the reaction Ti(N(CH3)2)2Cl2* + SiCl3* → Ti(N(CH3)2)2Cl* + SiCl4* on Si/Ti-terminated Ti5Si3(0001) was studied in optB88-vdW//rev-vdW-DF2 (remark: the same calculation in rev-vdW-DF2 missed its lab check; the program warned about an electronic state; the barrier may be far too high, as the path may not begin at the reactant's lowest pose; further bonds break past the saddle), where its activation barrier from the separately adsorbed reactants equals 1.79 eV.

a single Au adatom on monolayer 1T-HfS2 was studied in transition-state theory on rev-vdW-DF2 with r2SCAN+rVV10's prefactor (remark: the same calculation in r2SCAN+rVV10 missed its lab check on barriers; only a scale, as the barrier is under 3 kT), where its rate per path of hopping in the easiest direction (250 °C) equals 1.9e+11 s⁻¹ and its rate per path of hopping in the easiest direction (400 °C) equals 3.7e+11 s⁻¹.

Within r2SCAN molecular dynamics, one impact of a neutral 25 eV Cl atom on adsorbate-free TiN(100) (impacting along the normal, in-plane distances 1.08 Å from the uppermost N and 1.12 Å from Ti 0.2 Å below the top, at 0 K) (remark: the total energy wasn't well conserved; an atom too slow to escape was removed all the same; one trajectory, not a mean) is found to have a kinetic energy of the atoms that stay (at the run's end, after 356 fs) of 7.12 eV, a gain in potential energy (at the run's end, after 356 fs) of 6.61 eV and an energy carried off by the damping that stands for the surrounding solid (at the run's end, after 356 fs) of 10.87 eV.

a parallel-plate capacitor of wurtzite-type AlN(0001) with both Ag(001) plates grounded (8-cation-layer film, fcc Ag electrodes strained to the film's lattice, monodomain, sharp interfaces) was studied in TASK on r2SCAN+rVV10 geometries (remark: the same calculation in r2SCAN+rVV10 missed its lab check; the electrode is strained by up to 7.0%; an electrode reconstructed; includes any change in the interface's bonding), where its change in the electron barrier on polarization switching (pointing away from the electrode minus toward it) equals 1.71 eV.

Within PBEsol ΔSCF on r2SCAN+rVV10 geometries, a B atom (in BCl2; bonded to 2 Cl, and to 2 Pt of the surface) of the adsorbed product of the step BCl3 → BCl2* + Cl* on bare Pt(111) (coverage 0.94 per nm²) (remark: not checked against measurements; the program warned about the relaxation's electronic state; the product may have lower forms) is found to have a core-level B 1s binding-energy shift (relative to B bonded to 3 Cl in gaseous BCl3, after adding the adsorbate-free surface's work function) of -3.68 eV.

Within RPBE//r2SCAN+rVV10, the etch step (*Si)3Si(CH3) + HF(g) → (*Si)2SiF(CH3) + *SiH (HF breaking the Si-Si back bond) on Si(111) with a monolayer of H (one on each outermost Si atom) (lateral cell size: 1.15 nm²) (remark: not checked against measurements) is found to have an adsorption energy before reaction (negative if bound) of -0.02 eV and a reaction energy (from the separated reactants to the product) of 0.33 eV.

The recoil ejection of MoF from the surface of monolayer MoS2 containing F_S substitutional defects at 1.4 nm⁻² (collective outward surface-normal recoil of 15.72 eV on MoF with its co-shared ligands, 5 Mo-S and 2 F-Mo substrate bonds, Mo 1.58 Å below the highest atom, 1.40 nm² cell, 0 K, one trajectory) was studied in r2SCAN molecular dynamics, where its kinetic energy of the MoF along the normal (at 10.24 fs) equals 12.65 eV, its kinetic energy of the MoF along the normal (at 22.61 fs) equals 7.38 eV, its kinetic energy of the MoF along the normal (at 40.31 fs) equals 5.52 eV, its kinetic energy of the MoF along the normal (at 54.83 fs) equals 5.33 eV, its kinetic energy of the MoF along the normal (at 73.6 fs) equals 4.94 eV and its kinetic energy of the MoF along the normal (at 91.1 fs) equals 4.29 eV.

Within ωB97M-V/C-PCM//B3LYP-D4, the aqueous cleavage of the Si-N bond of Si(NH2)2-NH in the ring Si(NH2)2NH(SiH2NH)3 (a cluster model of silicon nitride) by water (3 further explicit waters, in pure water, associative path) (remark: this method missed its lab check; the change with temperature is unreliable; ωB97M-V's Si-N barriers are far below those from measured etch rates) is found to have a log10 of the Eyring rate per bond in s⁻¹ (80 °C, in pure water) of -1.6 and a log10 of the Eyring rate per bond in s⁻¹ (160 °C, in pure water) of -0.6.

a free-standing (001) film of 6 cation layers cut from antipolar orthorhombic (Pbca) ZrO2 (indexed on a 10.1 × 5.3 × 5.1 Å cell, bare, doped with 1 Si for Zr per 53 Å² cell, dopants in the outermost cation layer) was studied in r2SCAN on r2SCAN+rVV10 geometries (remark: not checked against measurements), where its solution energy (taking up α-cristobalite and giving off monoclinic ZrO2) equals -0.205 eV per Si and its change on doping in the vacuum-level step (face near the dopants minus far face) equals 0.29 eV.

the dissociation of adsorbed SiCl2N(CH3)2 into adsorbed SiClN(CH3)2 and Cl on Mo/Si-terminated tetragonal MoSi2(110) was studied in rev-vdW-DF2 (remark: this method missed its lab check; no saddle was found on the path), where its energy of the proposed path's top above the adsorbed reactant equals 0.12 eV.

Within HSE06 on r2SCAN geometries, a Ga atom (neighbours O at 1.82, 1.86 and 1.92 Å; H at 1.57 Å; nearest metal Ga at 3.06 Å; 1.57 Å from the defect) at an O vacancy holding one H (charge -1; as H on metal; the missing O was bonded to 1 In and 2 Ga; nearest metals Ga at 1.8 Å, In at 2.1 Å, Ga at 2.4 Å, In at 3.0 Å and Ga at 3.6 Å) in non-crystalline In-Ga oxide of metal composition In:Ga = 1:2 (remark: such values missed their lab check; a learned potential made the glass; it may ionize in a larger cell; metals trap two of the electrons, and in HSE06 such forms are almost never as stable as charge +1) is found to have a quadrupole coupling C_Q of ⁷¹Ga of 21.5 MHz and a field-gradient asymmetry η of 0.42.

Within HSE06 ΔSCF, a Si atom (bonded to 2 O at 1.65 to 1.74 Å, 1 Hf at 2.60 Å and 1 Zr at 2.76 Å; 1.0 Å from the defect's centre; 0.1 Å into the amorphous SiO2 from the interface) at an O vacancy (charge -2; 0.4 Å into the orthorhombic Hf0.5Zr0.5O2 from the interface) in a stack of orthorhombic Hf0.5Zr0.5O2(100)/amorphous SiO2 stack (remark: atoms' shifts narrowly missed their lab check; one small model of the interface; the alloy is an ordered stand-in; the frozen core made Si's shifts 12% too large in test molecules) is found to have a core-level Si 2p binding-energy shift (relative to the mean line inside the amorphous SiO2 without the defect) of -4.24 eV.